DFT results

We ran ωB97X-D3(BJ) on gaseous CHF=CH⁻ (singlet, anion of: 2-fluorovinyl radical) and found that its algebraically smallest Hirshfeld charge of an individual CH moiety is -0.56 e, its maximum Hirshfeld group charge q_max(CH) is -0.18 e and its Hirshfeld partial charge on fluorine is -0.26 e.